First-principles data

compound, symmetry, case, functional, net magnetic moment μ [μB/atom]
Cs2NiRhS4, No. 13, "-3% strain along the [010] axis, no transverse cell relaxation", PBEsol, 0.1
Gd3NbO7, C2221, at 10 GPa, HSE06, 1.9
MnSO4, No. 63, "-3.6% (001) biaxial strain, out-of-plane dimension fixed", optB86b-vdW, 0.8
Fe2Co2Cu5Au3, No. 8, -, PBEsol, 0.7
Rb2NiPbO4, No. 10, -, PBEsol, 0.2
FeVP2O8F2, No. 2, -, GAM, 0.4
PdCo4, C2/m, -, PBEsol, 1.4
CsRbCdNiF6, No. 216, moments aligned ferromagnetically, HISS, 0.2